Calculated properties

Formula	Case	Method	Mean static dielectric constant at fixed strain	low-frequency dielectric constant along [100], the long axis, at constant strain	εb at fixed strain (static)	low-frequency dielectric constant along [001], the polar axis, at constant strain
polar orthorhombic (Pca21) HfO2 with Fe on 12.5% of the cation sites and compensating vacancies on 3.12% of the O sites	stress-free, one quasi-random Hf28Fe4O62 cell	DFT-HSE06	22.4	19.2	22.8	25.3